Formula; Case; Functional; Remark; Result
amorphous SiO2 slab with an areal density of 4.1 OH per nm²; etch step (*O)3SiF + HF(g) → (*O)2SiF2 + *OH (HF breaking the Si-O back bond), four-coordinate silicon site, initial bond distances 1.58 Å to fluorine and 1.60, 1.61 and 1.63 Å to oxygen, 1.45 nm² cell; transition-state theory on rev-vdW-DF2//r2SCAN+rVV10; "r2SCAN+rVV10 missed its lab check on barriers; one patch of a glass that a learned potential made; one site of one small amorphous model; the reference surface relaxed to a lower form; the surface is metastable, as it has a lower form"; "log10 of the rate constant (s⁻¹) from the adsorbed state at 25 °C -8.4; log10 of the rate constant (s⁻¹) from the adsorbed state at 250 °C 0.6; log10 of the rate constant (s⁻¹) from the adsorbed state at 600 °C 5.5"
Ge(100)-(2×1), with one SH and one H on each dimer, and every SH on the same side of the row; reaction S-H* + InMe3 → S-InMe2* + CH4 (first ligand exchange), 1.28 nm² cell; transition-state theory on r2SCAN+rVV10; this method missed its lab check on barriers; "log10 of the rate constant in s⁻¹ from the adsorbed state at 300 °C 7.8; log10 of the rate constant in s⁻¹ from the adsorbed state at 400 °C 8.6"
H-terminated Si(111) (one H per surface Si atom); etch step (*Si)GeF3 → *SiF + GeF2(g) (GeF2 leaving), lateral cell size: 1.15 nm²; transition-state theory on RPBE//r2SCAN+rVV10; r2SCAN+rVV10 missed its lab check on barriers; "common logarithm of the barrier-crossing rate coefficient in s⁻¹ at 25 °C -3.9; common logarithm of the barrier-crossing rate coefficient in s⁻¹ at 250 °C 3.4; common logarithm of the barrier-crossing rate coefficient in s⁻¹ at 600 °C 7.3"
β-Si3N4(0001) with 6.0 NH2 and 6.0 NH per nm²; "reaction Si-N-H* + WF6 → Si-N-WF5* + HF (next cycle's ligand exchange; following N-H* + SiCl4 → N-SiCl3* + HCl and then N-SiCl3* + NH3 → N-SiCl2(NH2)* + HCl and then N-SiCl2(NH2)* + NH3 → N-SiCl(NH2)2* + HCl and then N-SiCl(NH2)2* + NH3 → N-Si(NH2)3* + HCl; the grafted Si is bonded to one NH of the surface), 1.50 nm² cell"; transition-state theory on r2SCAN+rVV10; this method missed its lab check on barriers; log10 of the rate constant (s⁻¹) for reaction from the adsorbed state at 400 °C 5.4
hydroxylated m-HfO2(-111) (2.3 terminal OH nm⁻², 2.3 bridging OH nm⁻²); reaction O-H* + ZnCl2 → O-ZnCl* + HCl (first ligand exchange), computational cell spanning 1.31 nm^2; transition-state theory on r2SCAN+rVV10; "this method missed its lab check on barriers; the products lie above the transition state"; "log10 of the rate constant (s⁻¹) for reaction from the adsorbed state at 100 °C -16.2; log10 of the rate constant (s⁻¹) for reaction from the adsorbed state at 200 °C -9.9; log10 of the rate constant (s⁻¹) for reaction from the adsorbed state at 300 °C -5.8; log10 of the rate constant (s⁻¹) for reaction from the adsorbed state at 400 °C -2.9"
otherwise adsorbate-free InN(10-10) surface; "reaction In(CH3)2* → InCH3* + CH3* (decomposition of an adsorbed fragment; the group's CH3 moves to a surface In atom that is three or more bonds from its site, and its In atom bonds to a surface N atom that is two bonds from its site) at two bonded surface atoms (In-H and N-In(CH3)2), 1.61 nm² simulation cell"; transition-state theory on rev-vdW-DF2//r2SCAN+rVV10; "r2SCAN+rVV10 missed its lab check on barriers; the surface rearranged as it relaxed"; "log10 of the rate constant in s⁻¹ from the start of the path at 400 °C 10.4; log10 of the rate constant in s⁻¹ from the start of the path at 550 °C 10.7; log10 of the rate constant in s⁻¹ from the start of the path at 700 °C 10.9"